Simulation summary

cubic double perovskite Sr2AlNbO6 by HSE -> theoretical electronic band gap 4.61 eV
Th8C (space group Fm-3m, no. 225) by r²SCAN+rVV10 -> volume per atom 29.0 Å3/atom